Computed values

formula	space group	system	theory	result
LaZrCo2Si2	P-3m1	-3% biaxial strain in the (0001) plane, other dimensions held	DFT (PBEsol)	electronic DOS in a window of about ±0.2 eV centered on the Fermi energy 0.876 states/eV per atom; strain energy 31.36 meV atom⁻¹; average in-plane stress (tensile positive) -10.03 GPa
CrLi8	I4/mmm	-	PBEsol+SOC	electronic DOS in a window of about ±0.2 eV centered on the Fermi energy 0.429 states/eV per atom; maximum site-projected spin moment 4.017 μ_B; max. abs. orbital moment on a single atom 0.014 μ_B
Y2AgGe	Amm2, orthorhombic	-	r²SCAN-L	electronic DOS in a window of about ±0.2 eV centered on the Fermi energy 0.649 states/eV per atom; Fermi velocity averaged over the Fermi surface 2.755 10⁵ m/s
Ag2Cu2InSn	I4mm, tetragonal	-	vdW-DF2	electronic DOS in a window of about ±0.2 eV centered on the Fermi energy 0.411 states/eV per atom